Calculated properties

Within B3LYP, SnPb3Se3Te (Pm) (remark: doubtful: the step to a band edge, which was taken from another method's bands, may not hold here) is found to have a computed smallest direct gap of 0.947 eV.